Q: What does DFT (r2SCAN) give for a (100) slab of barium cobalt nickel phosphide BaCoNiP2 (roughly 8 Å in thickness, outermost Ba sites occupied by Ca)?
A: The DOS near EF (about ±0.2 eV) is 0.553 states/eV per atom.

Task: estimate the hybrid DFT (HSE06) result for orthorhombic intermetallic Mg5Rh6Sn (010) [Cmmm, no. 65] (film thickness 19.7 Å) (remark: doubtful).
Answer: DOS near EF (about ±0.2 eV) 0.378 states/eV per atom

Task: estimate the DFT (PBEsol) result for trigonal intermetallic Pd2Cu7 [P-31m, no. 162].
Answer: DOS near EF (about ±0.2 eV) 0.374 states/eV per atom

Task: estimate the WC result for a (100) film of Ti2ZnAl3 (about 8 Å thick (on the ordered crystal's own axes), with Ga for the outermost Al).
Answer: DOS near EF (about ±0.2 eV) 0.635 states/eV per atom

Task: estimate the HSEsol result for orthorhombic intermetallic La2PtPd2 (010) [Immm, no. 71] (film thickness 13.3 Å).
Answer: DOS near EF (about ±0.2 eV) 0.587 states/eV per atom

Task: estimate the hybrid DFT (HSE06) result for monoclinic intermetallic Au3Ag7 [C2/m, no. 12].
Answer: DOS near EF (about ±0.2 eV) 0.237 states/eV per atom

Q: What does TM give for a 2D sheet of monoclinic platinum niobium sulfide PtNb2S6 [C2/m, no. 12] (2 monolayers)?
A: The DOS near EF (about ±0.2 eV) is 0.143 states/eV per atom.

Task: estimate the HISS result for rhombohedral La5NS4 (010) [R-3m, no. 166] (film thickness 7.9 Å).
Answer: DOS near EF (about ±0.2 eV) 0.487 states/eV per atom

Q: What does DFT (r2SCAN) give for Pd2Au5Ag2 [C2/m]?
A: The DOS near EF (about ±0.2 eV) is 0.301 states/eV per atom.

Task: estimate the hybrid DFT (HSE06) result for the (001) surface of Ag2PO4 [Fddd] (14.8 Å film).
Answer: DOS near EF (about ±0.2 eV) 0.319 states/eV per atom

Q: What does vdW-DF2 give for orthorhombic intermetallic Fe2CoNi [Pmmm, no. 47]?
A: The DOS near EF (about ±0.2 eV) is 0.945 states/eV per atom, the mean magnitude of the group velocity on the Fermi surface is 3.085 10⁵ m/s, the near-EF spin polarization is -58.03 % and the largest local spin magnetic moment μ_spin is 2.570 Bohr magnetons.

Q: What does BEEF-vdW give for tetragonal intermetallic Ti2Ta5 [I4/mmm, no. 139]?
A: The DOS near EF (about ±0.2 eV) is 1.703 states/eV per atom.

Q: What does DFT (PBEsol) give for orthorhombic Sc7Ge2Te2 (010) [Imm2, no. 44] (film thickness 20.6 Å)?
A: The DOS near EF (about ±0.2 eV) is 1.085 states/eV per atom.

Task: estimate the DFT (r2SCAN) result for monoclinic In3Se2S2 (110) [C2/m, no. 12] (film thickness 7.4 Å).
Answer: DOS near EF (about ±0.2 eV) 0.398 states/eV per atom

Task: estimate the DFT-LDA result for the (110) face of cubic YB6 (yttrium hexaboride) [Pm-3m, no. 221] (film thickness 5.8 Å).
Answer: DOS near EF (about ±0.2 eV) 0.372 states/eV per atom

Task: estimate the MS1 result for a sheet of TiMoSe4 [C2/m] (1 layer).
Answer: DOS near EF (about ±0.2 eV) 0.519 states/eV per atom

Q: What does DFT (r2SCAN) give for orthorhombic silver niobium selenide AgNbSe3 (100) [Cmcm, no. 63] (film thickness 5.2 Å)?
A: The DOS near EF (about ±0.2 eV) is 0.505 states/eV per atom.

Q: What does DFT (PBEsol) give for FeB-type zirconium monogermanide (001) (film thickness 10.7 Å)?
A: The DOS near EF (about ±0.2 eV) is 0.510 states/eV per atom.

Q: What does hybrid DFT (HSE06) give for the (111) face of cubic Nb (niobium) [Fd-3m, no. 227] (film thickness 15.4 Å) (remark: doubtful)?
A: The DOS near EF (about ±0.2 eV) is 0.613 states/eV per atom.

Task: estimate the hybrid DFT (HSE06) result for a (010) film of MgSc3Zn (about 10 Å thick ({001} on the underlying tetragonal axes), with Lu for the outermost Sc).
Answer: DOS near EF (about ±0.2 eV) 0.529 states/eV per atom

Task: estimate the DFT (r2SCAN) result for tetragonal intermetallic V5W2Cr (100) [I4/mmm, no. 139] (film thickness 6.3 Å).
Answer: DOS near EF (about ±0.2 eV) 1.275 states/eV per atom

Task: estimate the r2SCAN+SOC result for orthorhombic hafnium zirconium tantalum silicide Hf2ZrTaSi2 [Fmm2, no. 42].
Answer: DOS near EF (about ±0.2 eV) 0.400 states/eV per atom

Task: estimate the vdW-DF-cx result for the (11-20) surface of V3AgS6 [R-3] (5.5 Å film) (remark: doubtful: the cells may differ in a second way, such as a distortion that only some of them made, so their differences needn't come from the stated change).
Answer: DOS near EF (about ±0.2 eV) 0.494 states/eV per atom

Task: estimate the vdW-DF-cx result for a sheet of Sn3Se4 [R-3m] (2 layers) (remark: doubtful).
Answer: DOS near EF (about ±0.2 eV) 0.490 states/eV per atom